Within LDA, intermetallic VFe$_{2}$Al (Fm-3m, no. 225) (uniaxial strain ε = -3% along [001]) (remark: without LO-TO splitting) is found to have a top zone-centre optical mode of 425 1/cm.
Within PBE, Fe3MnNi2B6 (Amm2) is found to have an atomic volume of 8.1 A^3/atom.
Cu3Au-type PtCu$_{3}$ was studied in PBE, where its unit cell dimension a equals 3.730 Å, its density ρ equals 12.35 g/cm3, its mean nearest-neighbor separation equals 2.637 Å, its d$_{min}$(Pt–first shell) equals 2.637 Å and its longest Pt bond length in the first coordination shell equals 2.637 Å. In the lab, PtCu3 (Pm-3m) shows a = 3.682 Å (ordered Cu3Au type).
Within PBE, Ge$_{5}$Si$_{2}$C$_{3}$ (R3m, no. 160) (+1.2% [0001]/[11-20] shear strain) is found to have a calculated band gap E$_{g}$ of 0.00 eV.
Within SevenNet-l3i5 (machine-learned potential), hafnium cobalt silicide (HfCoSi) (F-43m, no. 216) is found to have an enthalpy of formation of -0.70 eV atom⁻¹.
Within LDA, ordered Si$_{0.125}$Ge$_{0.875}$ (P-43m, no. 215) (biaxial ε$_{∥}$ = -1.6%, (111) plane) is found to have an atomic volume of 20.9 A^3/atom.
SbTe (Fm-3m, no. 225) was studied in PBEsol, where its DOS near E$_{F}$ (about ±0.2 eV) equals 0.657 states/eV per atom, its mean Fermi velocity ⟨v$_{F}$⟩ equals 13.46 10⁵ m/s and its relative total energy (P-3m1 phase taken as zero) equals 103.3 meV/atom.
Within BLYP, Zr$_{2}$SbAs$_{3}$S$_{12}$ (Pm, no. 6) is found to have a calculated direct band gap of 0.523 eV.
intermetallic MoFeNi$_{2}$ (Pmmm, no. 47) was studied in LDA, where its magnetic moment per atom equals 0.00 μB per atom.
lutetium orthotantalate (P2$_{1}$, no. 4) was studied in MACE-MPA-0 (machine-learned potential), where its modulus of rigidity (Hill average) equals 90.99 GPa, its E$_{Hill}$ equals 235.6 GPa, its ν (Hill average) equals 0.294, its v$_{L}$ (polycrystal) equals 5.639 km/s, its polycrystalline shear wave velocity equals 3.044 km/s and its θ$_{D}$^el equals 443.9 K.
La2FeScO6 (R-3) was studied in PBE (remark: not the ground state), where its direction-averaged hole mass m$_{h}$ (harmonic mean) equals 1.154 m_e and its highest spin moment of any atom equals 3.798 Bohr magnetons.
delta′-NbN (P63/mmc) was studied in WC, where its DOS near E$_{F}$ (about ±0.2 eV) equals 0.201 states/eV per atom and its mean Fermi velocity ⟨v$_{F}$⟩ equals 4.733 10⁵ m/s.
In2CoF4 (I4/mmm) was studied in PBEsol, where its magnetic moment per atom equals 0.43 μB per atom.
Within SevenNet-0 (machine-learned potential), ordered Sn$_{0.375}$Ge$_{0.375}$Si$_{0.25}$ (P3m1, no. 156) (biaxial ε$_{∥}$ = +1%, (11-20) plane) is found to have an atomic volume of 27.6 A^3/atom.
Within PBEsol, HfNbSi$_{2}$O$_{8}$ (P2, no. 3) (remark: doubtful) is found to have a DOS near E$_{F}$ (about ±0.4 eV) of 0.308 states/eV per atom.
Within r²SCAN, LaAsP2 (C2/m) (+3% biaxial strain in the (010) plane) is found to have a DOS near E$_{F}$ (about ±0.2 eV) of 0.449 states/eV per atom, an elastic strain energy of 15.24 meV/atom and an average in-plane stress (σ$_{xx}$ + σ$_{yy}$)/2 (tensile > 0) of 3.718 GPa.
ordered Si$_{0.25}$Ge$_{0.75}$O$_{2}$ (C2, no. 5) (uniaxial strain ε = -2% along [010]) was studied in GLLB-SC, where its direction-averaged hole mass m$_{h}$ (harmonic mean) equals 3.014 m_e.
Within MACE-MPA-0 (machine-learned potential), Pb3Si4C5Ge2 (Cm) is found to have an atomic volume of 16.9 A^3/atom.
ordered Ge$_{0.2}$Si$_{0.8}$C (P3m1, no. 156) (biaxial ε$_{∥}$ = +0.5%, (0001) plane) was studied in PBE+D3, where its calculated band gap E$_{g}$ equals 1.49 eV.
Within GFN1-xTB (tight binding), In$_{3}$P$_{2}$As (I-4m2, no. 119) is found to have a modulus of rigidity (Hill average) of 20.87 GPa, an E$_{Hill}$ of 56.32 GPa, an elastic stiffness constant C$_{11}$ of 95.57 GPa, an elastic stiffness constant C$_{12}$ of 38.89 GPa, an elastic stiffness constant C$_{13}$ of 52.61 GPa and an elastic stiffness constant C$_{33}$ of 81.65 GPa.
Within optB88-vdW, InAlNAs (R3m, no. 160) (remark: doubtful) is found to have a DOS near E$_{F}$ (about ±0.2 eV) of 0.278 states/eV per atom and a mean Fermi velocity ⟨v$_{F}$⟩ of 7.023 10⁵ m/s.
Within AM05, cubic hafnium(IV) oxide (Fm-3m, no. 225) (remark: doubtful) is found to have an average electron effective mass of 0.84 m_e.
Within PBEsol+D3(BJ), Sn$_{2}$CTe$_{6}$ (C222, no. 21) is found to have an enthalpy of formation of 0.63 eV atom⁻¹.
Within r²SCAN, CGeSi$_{4}$ (Imm2, no. 44) (remark: doubtful) is found to have a DOS near E$_{F}$ (about ±0.2 eV) of 0.047 states/eV per atom.
vanadium ruthenium oxide (VRuO$_{4}$) (Cmmm, no. 65) (biaxial ε$_{∥}$ = +1%, (001) plane) was studied in PBE, where its unit cell dimension a equals 6.645 Å, its length of lattice vector b equals 6.741 Å, its c lattice constant equals 2.771 Å, its density ρ equals 5.781 g/cm3, its mean nearest-neighbor separation equals 1.931 Å and its d$_{min}$(V–first shell) equals 1.912 Å.
PdCo (P-3m1) was studied in PBEsol, where its atomic volume equals 12.7 A^3/atom.
Within PET-OMAD-S (machine-learned potential), sodium gold antimonide (NaAu$_{4}$Sb$_{2}$) (R-3m, no. 166) is found to have an elastic stiffness constant C$_{11}$ of 102.5 GPa, an elastic stiffness constant C$_{12}$ of 75.01 GPa, an elastic stiffness constant C$_{13}$ of 28.71 GPa, an elastic stiffness constant C$_{33}$ of 29.77 GPa and an elastic stiffness constant C$_{44}$ of 5.96 GPa.
Within rVV10, MoReSe4 (P-6m2) is found to have a density ρ of 7.712 g/cm3, a mean nearest-neighbor separation of 2.570 Å, a unit cell dimension a of 3.392 Å, a c lattice constant of 12.92 Å and an average distance from the Se site to its 3 nearest neighbors of 2.570 Å.
Within PBEsol, zirconium molybdenum nitride (ZrMoN$_{2}$) (R-3m, no. 166) is found to have a DOS near E$_{F}$ (about ±0.2 eV) of 0.532 states/eV per atom.
Within rev-vdW-DF2, Ge$_{2}$ScGaTe$_{5}$ (R3m, no. 160) is found to have a DOS near E$_{F}$ (about ±0.2 eV) of 0.416 states/eV per atom.
Within PBE, ordered PbS$_{0.25}$Se$_{0.75}$ (Pmm2, no. 25) (remark: doubtful: the gap is so narrow that the bands may be inverted) is found to have an average electron effective mass of 0.14 m_e.
titanium tin sulfide (TiSn$_{2}$S$_{6}$) (P-3m1, no. 164) (biaxial ε$_{∥}$ = +0.8%, (0001) plane) was studied in PBE+D3(BJ), where its unit cell dimension a equals 3.607 Å, its c lattice constant equals 17.07 Å, its density ρ equals 4.125 g/cm3, its mean nearest-neighbor separation equals 2.533 Å, its d$_{min}$(Sn–first shell) equals 2.565 Å and its longest Sn bond length in the first coordination shell equals 2.566 Å.